First-principles data

At the DFT (PBEsol) level, the (110) surface of KBr3 (space group P-1) (10.9 Å film) shows an ionisation energy of 6.47 eV.
According to PET-OMat-S (machine-learned potential), the point defect Sb_Bi in LaSc₂BiO₆ (space group Pmm2) (1 in 4) has a substitution energy E_sub of -0.32 eV.
At the r2SCAN meta-GGA level, Ca₃Hf₂ZrAs₆ (space group C2/m) shows a lattice constant a of 6.837 angstrom, a lattice constant b of 11.84 angstrom and a length of lattice vector c of 7.152 angstrom.
At the HSE03 level, the AgInBi(1 1 0) surface (space group F-43m) (4.8 Å film) (remark: doubtful: it includes the strain energy of another functional's geometry) shows a surface energy of 0.40 J m-2.
According to r2SCAN meta-GGA, Y₅Rh₂Sn (space group Fmmm) has a lattice constant a of 10.99 angstrom, a lattice constant b of 10.99 angstrom and a length of lattice vector c of 13.45 angstrom.
According to r²SCAN+rVV10, the point defect Zn_Ga (site 1 of 3) in ordered In₀.₂₅Ga₀.₇₅S (space group R3m) (1 in 12) (remark: doubtful: it includes the strain energy of another functional's geometry) has a substitution energy E_sub of 0.85 eV.
According to r²SCAN+rVV10, the neutral point defect V_Au (12-fold site) in Mg₈Au₃Bi₂ (space group Cmmm) (26-atom cell) (remark: doubtful) has a DOS within ~0.4 eV of E_F of 0.281 states/eV per atom.
At the rVV10 level, the point defect Sb_Te in HfTaSe₃Te (space group P3m1) (1 in 4) (remark: doubtful) shows a substitution energy E_sub of 0.78 eV.
According to HISS+SOC, the Mg₂HfO₄(1 0 0) surface (space group C2/m) (10.6 Å film) (remark: doubtful: it includes the strain energy of another functional's geometry) has a surface energy of 0.78 J m-2.
At the OFR2 level, the AgSnBi(1 0 0) surface (space group I4mm) (6.7 Å film) shows a calculated bandgap energy of 0.00 eV.
At the DFT (PBEsol) level, MgZr₄Cu (space group P4/mmm) shows an elastic tensor component C33 of 110.9 GPa, an elastic tensor component C44 of 56.22 GPa, a Poisson's ratio (Hill) of 0.304, a longitudinal acoustic velocity (polycrystalline average) of 4.666 km s⁻¹, an isotropic aggregate V_S of 2.473 km s⁻¹ and a Debye temperature from elastic constants of 300.6 K.
At the HLE17 level, the (110) surface of IrNi3B2 (space group C2/m) (10.1 Å film) shows a DOS within ~0.2 eV of E_F of 0.527 states/eV per atom.
According to r2SCAN meta-GGA, the Mg₂PdAu₈(1 1 0) surface (space group C2/m) (3.9 Å film) (remark: doubtful: the cells may differ in a second way, such as a distortion that only some of them made, so their differences needn't come from the stated change) has a vacuum work function of 4.47 eV.
At the r2SCAN meta-GGA level, a neutral Pd vacancy (next to 6 Ag, 4 Pd and 2 Sn) in Pd6Ag5Sn (space group P2/m) (24-atom cell) shows an average outward relaxation of the first-neighbor shell around the defect of -0.036 angstrom and a largest displacement of a host atom of 0.103 angstrom.
At the DFT (PBEsol) level, the (110) surface of YSc2Al (space group P4mm) (9.4 Å film) shows a vacuum work function of 3.18 eV.
At the vdW-DF-cx level, a neutral Na vacancy in CsNaSe (space group P4/nmm) (24-atom cell) shows a net spin magnetization integrated over the cell of 0.905 μB and a highest spin magnetic moment among all atomic sites of 0.103 μB.